Simulation summary

[ωB97M-V//ωB97X-D3(BJ)] gas-phase dissociation Ni(dmamp)2⁺ → Ni(dmamp)⁺ + dmamp, dmamp: 1-dimethylamino-2-methyl-2-propoxo (remark: not checked against measurements): dissociation energy at 0 K = 4.53 eV
[ωB97M-V//ωB97X-D3(BJ)] Br atom loss from gas-phase SiBrI₂⁻ to give SiI₂⁻ (remark: not checked against measurements): dissociation energy at 0 K = 3.72 eV